* hexagonal boron nitride, B-site vacancy (V_B), experimental lattice constants, q = -3: DFT (r2SCAN) Bader charge of B (mean over 2 atoms 2.9 Å from the defect's centre) 2.24 e, Bader charge of N (one atom 2.9 Å from the defect's centre) -2.20 e, Bader charge of B (one atom 3.4 Å from the defect's centre) 2.19 e, Bader charge of N (mean over 3 atoms 3.9 Å from the defect's centre) -2.20 e